| compound | symmetry | case | functional | remark | electron effective mass [electron masses] |
|---|---|---|---|---|---|
| In2AlAs3 | P3m1 | -3% uniaxial strain along [1-100], other dimensions held | PBEsol | doubtful: the gap is so narrow that the bands may be inverted | 0.03 |